DFT results

1. V_O+F near the interface of the HfO2/SiO2/Si(001) stack (model 2), d = 0.0 Å into Si, interface 1: upper Si(001)/SiO2: r2SCAN meta-GGA (remark: one site in one model; not checked against measurements) binding energy (positive if bound) relative to a free F atom (charge 0 before and after) 4.14 eV, binding energy (positive if bound) relative to a free F atom (Fermi level at the VBM of Si) 4.85 eV, binding energy (positive if bound) relative to a free F atom (Fermi level at mid-gap of Si) 4.47 eV, binding energy (positive if bound) relative to a free F atom (Fermi level at the CBM of Si) 4.48 eV